Calculated properties

Within r²SCAN, Zr substituting for Ti in Ti2CoNiSi8 [Cmmm] (1 in 4) is found to have a density of states within about 0.4 eV of the Fermi level of 0.341 states/eV per atom.

intermetallic PdNiAu2 [#123] was studied in PBE, where its lowest optical phonon at the zone centre (negative if imaginary) equals 76.37 cm⁻¹.

A neutral Cu interstitial in antifluorite K2O [Fm-3m] (48-atom cell, K-rich) was studied in r²SCAN, where its formation energy equals 2.80 eV.

Experiment gives Ga0.8Al0.2Sb (alloy, F-43m) a band gap of 0.94 eV (300 K, cast ingot, p-type 8.6e17 to 2.8e18 cm-3, optical). A (11-20) slab of ordered Ga0.8Al0.2Sb [#160] (8.7 Å slab) was studied in PBE0, where its calculated smallest direct gap equals 2.222 eV.

The (11-20) surface of Ba2Ag2CS [P-6m2] (8.5 Å film) was studied in LDA (remark: doubtful: it includes the strain energy of another functional's geometry), where its surface energy equals 0.77 J/m2.

A (110) slab of Nb2TaCN2 [#107] (4.4 Å slab) was studied in MACE-MPA-0 (machine-learned potential), where its surface energy equals 1.54 J/m2.

Within r2SCAN+D3(BJ)-ATM, a sheet of As2Te3 [C2/m] (2 layers) is found to have an ionization energy of 4.84 eV.

Within PBEsol, HfZrSi4 [F222] is found to have a density of states within about 0.4 eV of the Fermi level of 0.326 states/eV per atom.

A substitutional aluminum impurity at the silicon site (next to 4 Ge) in Si3CGe2 [#119] (dopant: Al, 6.67%) was studied in WC, where its density of states within about 0.4 eV of the Fermi level equals 0.183 states/eV per atom.

Within PET-OMAD-S (machine-learned potential), the (100) surface of NbW2CN2 [C2] (12.1 Å film) is found to have a surface energy of 3.11 J/m2.

A (100) slab of intermetallic Pt3Ni4 [#12] (16.0 Å slab) was studied in PBE, where its net magnetic moment equals 0.57 μB/atom.

Within HSE06, In3P2As [P3m1] is found to have a calculated band gap of 1.19 eV.

Within r²SCAN, a (010) slab of ordered CaSn0.5Ge0.5 [#38] (4.6 Å slab) is found to have a mean distance to the nearest neighbour of 2.891 Å, a distance between the film's outermost nuclei of 3.888 Å and a shortest distance between two atoms of 2.787 Å.

Within PBE, a (11-20) slab of ordered MgS0.5Se0.5 [#166] (7.5 Å slab) is found to have an ionization energy of 5.14 eV.

ordered Sn0.2Si0.3Ge0.5 [#8] was studied in PBE, where its lattice constant a equals 7.157 Å, its lattice constant b equals 4.133 Å and its lattice constant c equals 17.11 Å.

Within MACE-MPA-0+D3(BJ) (machine-learned potential), a free-standing 2D crystal of LiO4I [#88] (3-layer) is found to have a cleavage energy of 0.24 J/m2.

Within LDA, a neutral F vacancy (site 3 of 4) in CsP4F13 [I-4] (36-atom cell, from the pure elements) (remark: doubtful: it includes the strain energy of another functional's geometry) is found to have a formation energy of 4.91 eV.

Within PBE+D3(BJ), AlInSbBi [#25] is found to have a calculated band gap of 0.00 eV.

Within LDA, a (11-20) slab of CuPt-ordered InAs0.5Sb0.5 (6.6 Å slab) is found to have a surface energy of 0.58 J/m2.

Within PBEsol, Ba2HfZrO6 [P4/mmm] is found to have a lattice constant a of 5.901 Å, a lattice constant c of 4.172 Å, a density of 7.319 g/cm³, a mean distance to the nearest neighbour of 2.253 Å and a mean distance from Ba to its 12 nearest neighbours of 2.950 Å.

As measured, ZrO2 (P21/c) has a formation enthalpy of -1097.5 kJ/mol, or -3.7915 eV/atom (baddeleyite, 298.15 K). Within LDA, monoclinic ZrO2 [P21/c] (remark: doubtful: it includes the strain energy of another functional's geometry) is found to have a formation energy of -3.89 eV/atom.

Within r²SCAN, a substitutional aluminum impurity at the germanium site in cubic Mg2Ge (1 in every 8 substituted) (remark: doubtful: the moment doesn't fit the electron count, so bands are partly filled on this k-mesh) is found to have a calculated gap between filled and empty levels of 0.000 eV.

A (100) slab of FeB-type TiSi [#62] (13.1 Å slab) was studied in revPBE, where its work function equals 2.80 eV.

A free-standing 2D crystal of NiGaS2Br2 [#25] (2-layer) was studied in rVV10, where its net magnetic moment equals 0.02 μB/atom.

Within MACE-MPA-0 (machine-learned potential), the lanthanum yttrium aluminum oxide La3YAl4O12 [#229] is found to have a volume of 10.9 Å³/atom.

Within PET-OMat-S (machine-learned potential), the rhodium manganese sulfide RhMnS4 [#14] is found to have a bulk modulus of 157 GPa.

Within r²SCAN, a neutral manganese vacancy in B2 NiMn [#221] (32-atom simulation cell, Ni-rich chemical potentials) (remark: doubtful: it includes the strain energy of another functional's geometry) is found to have a formation energy of 1.49 eV.

A substitutional barium impurity at the lanthanum site in intermetallic LaPt5 [#191] (1 in every 6 substituted) was studied in PBEsol, where its lattice constant a equals 5.395 Å, its lattice constant c equals 4.362 Å, its mean distance from the doped site to its 18 nearest neighbours equals 3.378 Å and its change in volume per atom equals 0.572 %.

Within r²SCAN, the (110) surface of zinc-blende AlP [F-43m] (7.7 Å film) is found to have a surface energy of 1.03 J/m2.

Within SevenNet-0 (machine-learned potential), a neutral gallium vacancy in calcium gallium antimonide CaGa2Sb2 [#166] (35-atom simulation cell, with respect to the elemental phases) is found to have a formation energy of 0.91 eV.

A (100) slab of ZrGeO4 [#65] (6.5 Å slab) was studied in HSE06@PBE, where its ionization energy equals 9.23 eV.

A neutral Ti-on-Hf antisite in HfTi4N5 [R-3m] (40-atom cell, from the pure elements) was studied in PET-OMAD-S (machine-learned potential), where its formation energy equals -0.20 eV.